crystal; case; theory; surface energy per unit area [J m⁻²]
olivine ZnEr2S4; (101) face; r²SCAN+rVV10; 0.86